{"compound": "MoIrPt", "space_group": "I4mm", "method": "PET-OMAD-S (machine-learned potential)", "remark": "without LO-TO splitting", "highest phonon wavenumber at q = 0 (without LO–TO splitting) [cm⁻¹]": 247}
{"compound": "Ta₂W₄Ti", "space_group": "R3̄m", "method": "EAM (force field)", "remark": "without LO-TO splitting", "highest phonon wavenumber at q = 0 (without LO–TO splitting) [cm⁻¹]": 263}
{"compound": "tetragonal Pt₂Si", "system": "(100) plane strained biaxially by +2.4%", "method": "PBEsol", "remark": "without LO-TO splitting", "highest phonon wavenumber at q = 0 (without LO–TO splitting) [cm⁻¹]": 330}
{"compound": "ordered Ge₀.₅Si₂.₅C", "space_group": "Pmm2", "system": "ε_[100] = +1.2%, uniaxial", "method": "HSE06", "remark": "without LO-TO splitting", "highest phonon wavenumber at q = 0 (without LO–TO splitting) [cm⁻¹]": 690}
{"compound": "Zr₄Ta₄ZnAu₃", "space_group": "I4mm", "method": "r2SCAN", "remark": "without LO-TO splitting", "highest phonon wavenumber at q = 0 (without LO–TO splitting) [cm⁻¹]": 202}
{"compound": "L10 MnRh", "space_group": "P4/mmm", "method": "PBEsol", "remark": "without LO-TO splitting", "highest phonon wavenumber at q = 0 (without LO–TO splitting) [cm⁻¹]": 233}
{"compound": "Al3PAsSb", "space_group": "P3m1", "method": "PBEsol", "remark": "without LO-TO splitting", "highest phonon wavenumber at q = 0 (without LO–TO splitting) [cm⁻¹]": 425}
{"compound": "thortveitite-type Mn₂As₂O₇", "method": "PET-OMat-S (machine-learned potential)", "remark": "not the ground state; without LO-TO splitting", "highest phonon wavenumber at q = 0 (without LO–TO splitting) [cm⁻¹]": 912}